Simulation summary

DFT (PBEsol) predicts that VCsSe$_2$ (001) (space group #15) (8.0 Å film) has an IP of 4.0 eV.

SevenNet-0 (machine-learned potential) predicts that AuNi$_2$PtSc$_4$ (space group #166) has a G$_H$ of 13.34 GPa, an aggregate Young's modulus Y (VRH) of 38.53 GPa, a second-order elastic constant C$_{11}$ of 140.3 GPa, a second-order elastic constant C$_{12}$ of 107.9 GPa, a second-order elastic constant C$_{13}$ of 100.6 GPa and a second-order elastic constant C$_{33}$ of 145.3 GPa.